Q: What does optB88-vdW//r²SCAN+rVV10 give for the reaction [C5H7O2]* + Mo(CO)6 → [C5H7O2]Mo(CO)5* + CO at a full inhibitor layer of acetylacetone (enol) (bound by Hacac → C5H7O2* + ½ H2; 3.4 per nm²), less one molecule per cell, on pristine TiN(100) (A = 1.78 nm² per cell) (remark: not checked against measurements; from a constrained structure, not a true saddle)?
A: The transition-state energy (relative to the separated reactants) is 1.82 eV and the activation barrier (from the adsorbed state) is 2.35 eV.

Q: What does transition-state theory on optB88-vdW//r²SCAN+rVV10 give for tris(acetylacetonato)ruthenium adsorbed on a full inhibitor layer of butanethiol (bound by BuSH → C4H9S* + ½ H2; 5.7 per nm²), less one molecule per cell, on bare Ru(0001) (1.57 nm² cell) (remark: not checked against measurements; with estimated vibrations)?
A: The Arrhenius activation energy of molecular desorption (250 °C) is 1.22 eV, the log10 of the rate constant of molecular desorption in s⁻¹ (150 °C) is 5.0, the log10 of the rate constant of molecular desorption in s⁻¹ (250 °C) is 7.8 and the log10 of the rate constant of molecular desorption in s⁻¹ (350 °C) is 9.7.

Task: estimate the transition-state theory on optB88-vdW//r²SCAN+rVV10 result for the reaction C2F3O2* + H2O → CF3COOH + OH* at a full inhibitor layer of CF3COOH (bound by CF3COOH + OH* → C2O2F3* + H2O; 4.2 per nm²) on a-HfO2 slab with 6.7 surface OH per nm² (1.19 nm² supercell, gas pressure 10 Pa) (remark: r2SCAN+rVV10 missed its lab check on layers' densities and losses; a higher saddle may lie on the way; an upper limit; one patch of a glass that a learned potential made; the loss may only thin the layer).
Answer: log10 of the net rate per site in s⁻¹, ignoring competing reactions (150 °C) -6.8, log10 of the net rate per site in s⁻¹, ignoring competing reactions (250 °C) -3.7, log10 of the net rate per site in s⁻¹, ignoring competing reactions (350 °C) -2.9 and log10 of the net rate per site in s⁻¹, ignoring competing reactions (450 °C) -2.4

Q: What does transition-state theory on rev-vdW-DF2//r²SCAN+rVV10 give for (tert-butylimido)tris(dimethylamido)tantalum adsorbed on a full inhibitor layer of butanethiol (bound by BuSH → C4H9S* + ½ H2; 6.1 per nm²), less one molecule per cell, on bare Cu(111) surface (1.48 nm² supercell, gas pressure 10 Pa) (remark: not checked against measurements; with estimated vibrations)?
A: The log10 of the equilibrium fractional coverage by the intact molecule, ignoring reactions (250 °C) is -11.1.

Q: What does transition-state theory on r²SCAN+rVV10 give for the reaction Al(iBu)3 → Al(iBu)2* + iBu* (Al(iBu)3 = triisobutylaluminium) at a full inhibitor layer of butanethiol (bound by BuSH → C4H9S* + ½ H2; 6.1 per nm²) on bare W(110) (1.48 nm² cell, gas at 10 Pa) (remark: not checked against measurements; from a constrained structure, not a true saddle; the final products' energy is unknown; with estimated vibrations)?
A: The log10 of the net rate per site in s⁻¹, ignoring competing reactions (150 °C) is -131.0, the log10 of the net rate per site in s⁻¹, ignoring competing reactions (250 °C) is -106.7 and the log10 of the net rate per site in s⁻¹, ignoring competing reactions (350 °C) is -90.1.

Q: What does HSE06-D3(BJ)//r²SCAN+rVV10 give for the reaction Mo(cht)(CO)2* + H2 → MoH(CO)2(cht·H)* on β-Si3N4(0001) with 6.0 OH and 6.0 NH per nm², carrying the product of Mo(cht)(CO)3 → Mo(cht)(CO)2* + CO (A = 1.50 nm² per cell) (remark: not checked against measurements; an approximate top, which may be no true saddle; the precursor's own reaction is doubtful; the slab has a lower form)?
A: The activation barrier (from the adsorbed state) is 1.38 eV and the transition-state energy (relative to the separated reactants) is 1.29 eV.

Q: What does transition-state theory on HSE06-D3(BJ)//r²SCAN+rVV10 give for the reaction O-[C3H9Si]* + AlH3(NMe3) → O-AlH2(NMe3)* + [C3H9Si]H (AlH3(NMe3) = trihydrido(trimethylamine)aluminium) at a full inhibitor layer of (dimethylamino)trimethylsilane (bound by SiMe3(NMe2) + H* → SiC3H9* + C2H7N; 2.8 per nm²), less one molecule per cell, on a-SiO2 slab with 4.1 surface OH per nm² (1.45 nm² supercell, gas pressure 10 Pa) (remark: not checked against measurements; from a constrained structure, not a true saddle; one patch of a glass that a learned potential made; the slab has a lower form; with estimated vibrations)?
A: The log10 of the rate constant of the reaction from the adsorbed state in s⁻¹ (250 °C) is 1.3.